First-principles data

- In2GaAs3 (space group Imm2): PET-OMat-S (machine-learned potential) enthalpy of formation -0.26 eV atom⁻¹
- Pb2ZrTiO6 (space group P4/mmm): optB86b-vdW (remark: doubtful: it includes the strain energy of another functional's geometry) enthalpy of formation -2.60 eV atom⁻¹
- Ga3PAs2 (space group Imm2): PBE+D4 (remark: doubtful: it includes the strain energy of another functional's geometry) enthalpy of formation -0.32 eV atom⁻¹
- ZnSn3 (space group P63/mmc): r2SCAN enthalpy of formation 0.28 eV atom⁻¹
- Ti2VPt (space group Fm-3m): r2SCAN enthalpy of formation -0.60 eV atom⁻¹
- PbGeCSe (space group R3m): rev-vdW-DF2 enthalpy of formation 0.36 eV atom⁻¹
- Ba2RuTaO6 (space group P4/mmm): LAK (remark: doubtful: it includes the strain energy of another functional's geometry) enthalpy of formation -2.76 eV atom⁻¹
- Hf2VRh (space group I41/amd): PBEsol enthalpy of formation -0.41 eV atom⁻¹
- TiMoCN (space group R3m): TPSS (remark: doubtful: it includes the strain energy of another functional's geometry) enthalpy of formation -0.81 eV atom⁻¹
- SnNi2P2 (space group Cmcm): PBE enthalpy of formation -0.15 eV atom⁻¹
- Re2SSe2Te (space group P3m1): rSCAN (remark: doubtful: it includes the strain energy of another functional's geometry) enthalpy of formation -0.07 eV atom⁻¹
- Y5Si3H (space group P63/mcm): r2SCAN enthalpy of formation -0.82 eV atom⁻¹